First-principles data

crystal  functional  remark  reaction threshold energy from thermochemistry at 0 K [eV]
the gas-phase ion-pair formation e⁻ + NI3 → NI2⁺ + I⁻ + e⁻  B2GP-PLYP-D3(BJ)//ωB97X-D3(BJ)  not checked against measurements; a ground state's spin is unsure  7.03
gas-phase dissociative ionization e⁻ + WO2Et2 → W(O)Et2 + O⁺ + 2 e⁻  r2SCAN-D4//ωB97X-D3(BJ)  not checked against measurements; a ground state's spin is unsure  21.60